BEEF-vdW on rescaled rev-vdW-DF2 geometries predicts that chlorine incorporated at one Si lattice site 4.4 Å beneath the Si-terminated (112) surface of WSi2 (tetragonal) (remark: the same calculation in rev-vdW-DF2 missed its lab check on pure metals) has a reaction energy for substituting Cl for Si, consuming HCl(g) and yielding ½ H2(g) and Si(s) of 4.28 eV. optB88-vdW//rev-vdW-DF2 gives the reaction CH3CH2CHC* → CH3CHCHC* + H* on Si-terminated C49-TiSi2(021) (axes a < c < b) (remark: the same calculation in rev-vdW-DF2 missed its lab check) an activation energy (E_a) relative to the adsorbed reactant state of 0.87 eV. ωB97M-V//ωB97X-D3(BJ) gives gaseous Ru(CO)3(CNMe) (name: tricarbonyl(methyl isocyanide)ruthenium) (remark: not checked against measurements) an IP_vert of 7.37 eV, a vertical electron affinity of 0.68 eV, an electron affinity (adiabatic) of 1.10 eV and a vertical detachment energy of the anion of 1.95 eV. rev-vdW-DF2 gives the Si-terminated HfSi(210) slab with SiHBr2 adsorbed (bulk axes b < c < a) (remark: this method missed its lab check; some starts fell apart, so it may be short-lived) a formation energy relative to HBr(g), SiH4(g) and H2(g) of -3.48 eV. PBE0-D3(BJ) on r2SCAN+rVV10 geometries predicts that the reaction Si-F + HBr → Si-Br + HF of one molecule with one Si-F bond in fluorinated silicate glass (SiOF) containing 7 at.% F (Si36F8O68 cell) (at one 1.59 Å Si–F bond selected for a low transition-state energy, attacked Si coordinated by 1 F and 3 O, leaving F by 1 Si) (remark: the glass is a bond-switching model) has a calculated Γ-point band gap of the cell before the molecule is introduced of 8.41 eV, a calculated zone-centre energy gap of the cell before the neighbouring molecule reacts of 7.20 eV, a calculated band gap E_g at Γ for the transition structure of 7.15 eV and a calculated Γ-point band gap of the product supercell of 7.72 eV. r2SCAN on HSE06 geometries predicts that a vacancy of C next to a vacancy of Si in 4H-SiC in P63mc (4H polytype, charge 0, spin 1, on the hexagonal site of Si and the quasi-cubic site of C, about Cs symmetry, nucleus: C with 4 Si at 1.88 to 1.90 Å, 2.98 Å from the atom with the most spin) (remark: the ground state is unsure; in a test radical the isotropic part was over 25% off the all-electron value) has an isotropic ¹³C hyperfine coupling constant of 8.86 MHz and a ¹³C anisotropic hyperfine parameter b (A∥ = a + 2b) of 1.65 MHz. r2SCAN+rVV10 predicts that the reaction Si3H8(g) + H* → SiH3* + Si2H6(g) (exchange with a surface group; the molecule's Si atom gives one of its own H atoms to the leaving group, and takes the surface's) at a surface Si atom on H/Si(110) (slab model with a 1.25 nm² lateral cell) (remark: not checked against measurements) has an adsorption energy prior to reaction, negative for binding of -0.31 eV, an energy of the separated products relative to the separated reactants of -0.14 eV, an energy of the adsorbed products relative to the separated reactants, before desorption of -0.34 eV and a desorption energy of the gaseous product of 0.20 eV. r2SCAN + spin-orbit coupling gives Pd5TlP in P4/mmm (r2SCAN structure) a ⟨v_F⟩ of 6.96 ×10⁵ m/s.